First-principles data

molybdenum sulfide selenide (MoSeS) (C2/m, #12) (+1% biaxial strain parallel to (100)) was studied in GFN1-xTB (tight binding) (remark: doubtful: it relaxed to a cell whose proportions differ from the given one's by over 8%), where its electron effective mass equals 0.85 m_e.
strontium zinc oxide (SrZnO2) (P3m1, #156) (pressure: 0.5 GPa) was studied in GLLB-SC, where its electron effective mass equals 0.35 m_e.
Ge2CO6 (C222, #21) (pressure: 2.5 GPa) was studied in DFT-r2SCAN, where its electron effective mass equals 0.48 m_e.
Within DFT-PBEsol, calcium zirconate (CaZrO3) (Cm, #8) (-2.4% biaxial strain parallel to (010)) is found to have an electron effective mass of 1.24 m_e.
ordered Cd0.25Zn0.75Se0.5Te0.5 (Pm, #6) (pressure: 0.5 GPa) was studied in r²SCAN+D4, where its electron effective mass equals 0.11 m_e.
Within DFT (LDA), GaAlAsSb (P3m1) (remark: doubtful: the gap is so narrow that the bands may be inverted) is found to have an electron effective mass of 0.12 m_e.
SnHfSi2O8 (Imm2, #44) (-0.8% biaxial strain parallel to (001)) was studied in DFT-r2SCAN, where its electron effective mass equals 0.36 m_e.
ZrSi5N8 (Pm) was studied in rev-vdW-DF2, where its electron effective mass equals 1.14 m_e.
calcium selenide (CaSe) (Fm-3m, #225) (in the PbSe lattice) was studied in DFT-PBEsol, where its electron effective mass equals 0.42 m_e.
Within DFT-PBE, AlB4N5 (R3m, #160) (+1% biaxial strain parallel to (10-10)) (remark: doubtful) is found to have an electron effective mass of 0.52 m_e.
Within DFT-PBE, ordered In1.5Ga0.5O3 (R3, #146) is found to have an electron effective mass of 0.16 m_e.
Within vdW-DF-cx, Ba2SrZr3O9 (Pmm2) is found to have an electron effective mass of 0.56 m_e.
ordered In0.5Ga0.25Al0.25N (Cm, #8) (uniaxial [100] strain of +2.25%) was studied in DFT-PBE, where its electron effective mass equals 0.10 m_e.
ordered Ge0.5Si0.5O2 (C2, #5) (-0.8% biaxial strain parallel to (001)) was studied in DFT-PBE, where its electron effective mass equals 0.59 m_e.
Within DFT-r2SCAN, CuBiF4 (R-3m, #166) (pressure: 10 GPa) (remark: doubtful) is found to have an electron effective mass of 1.07 m_e.
WTeO6 (P4mm, #99) was studied in DFT-PBEsol, where its electron effective mass equals 0.31 m_e.